Calculated properties

MgAl₂GeN₄ (Pmn2₁), temperature: 300, mass of: Ge, mass: 27.0 by Boltzmann equation in r2SCAN, with Ge's mass set to 27 → off-diagonal share of the phonon thermal conductivity at 300 K from r2SCAN Boltzmann transport with one atomic species assigned a different mass 0.30 %, four-phonon contribution to the total scattering rate of heat-carrying phonons at 300 K with one element's mass modified (BTE, r2SCAN) 2.0 %, Λ50 at 300 K (phonon BTE, r2SCAN, mass of one element changed) 280.0 nm, BTE-calculated LTC along the a axis at 300 K using r2SCAN with one element assigned a different mass 114.92 W/m·K, κL along b at 300 K (r2SCAN, phonon BTE, modified mass for one element) 115.01 W/m·K, κph ∥ c (300 K, phonon BTE, DFT-r2SCAN, modified mass for one element) 124.13 W/m·K
VB₂O₄ (P2₁/c) by r2SCAN+U → modulus of rigidity (G) 120 GPa, modulus of elasticity 297 GPa
rock-salt LaS (Fm-3m) by DFT-r2SCAN → r2SCAN London penetration depth λL in the clean limit, including any SOC correction 40 nm, clean-limit coherence length 2123 nm, product λ⟨ω²⟩ of EPC constant and mean square phonon frequency in r2SCAN, with any SOC correction 132 meV², α²F-weighted log-average phonon energy from r2SCAN, including any correction for SOC 14.5 meV
Sc₂GeTe₄ (C2/m), temperature: 300 by Boltzmann equation in r2SCAN → average lattice thermal conductivity at 300 K from the Boltzmann transport equation with r2SCAN 0.97 W/m·K, r2SCAN phonon thermal conductivity κph in the direction of poorest heat conduction at 300 K 0.70 W/m·K, lattice thermal conductivity anisotropy ratio κ_max/κ_min at 300 K (BTE, r2SCAN) 1.81, average relative linewidth ⟨Γ/ω⟩ at 300 K from the r2SCAN phonon Boltzmann equation 7.60 %, relative coherence contribution to the lattice thermal conductivity at 300 K (BTE, r2SCAN) 21.10 %
SrSmAl3O7 (Cmm2) by r2SCAN, at 300 K with vibrations → phonon-corrected volume V at 300 K from the r2SCAN meta-GGA 13.29 Å³/atom
Tl3Mn2F7 (I4/mmm), (001) surface by DFT-r2SCAN → surface formation energy 0.2 J/m²
Zn₃BeS₄ (R3m) by B3LYP → formation enthalpy -1.0 eV per atom
Li₄GaSbO₆ (C2) by DD-RSH-CAM with spin-orbit coupling → computed energy band gap 7.5 eV